Simulation summary

Formula & Functional & Remark & First moment of the d-projected DOS of top-layer W, relative to the Fermi level [eV] \\
\hline
two-monolayer pseudomorphic W film on Ru(0001) & r2SCAN+rVV10 & the added element's arrangement is assumed & 0.14 \\